Computed values

crystal & symmetry & functional & calculated bandgap energy [eV] \\
\hline
BeGa$_2$S$_4$ & P$\bar{4}$2m, tetragonal & HSEsol & 3.39 \\
Mg$_2$HgAs$_2$ & P3m1, trigonal & HSE06 & 0.40 \\
PaCuAs$_2$ & P4/nmm, tetragonal & r2SCAN & 0.00 \\
BeAlF5 & I-4 & an optimally tuned hybrid & 14.70 \\
ZrCuSn & P6$_3$mc, hexagonal & r2SCAN & 0.00 \\
FeNi$_2$Pt & I4/mmm, tetragonal & r2SCAN+rVV10 & 0.00 \\
TlScTe$_2$ & R$\bar{3}$m, rhombohedral & HSE06 & 0.64 \\
NaMg2AlTe4 & I-4 & HSEsol & 2.71 \\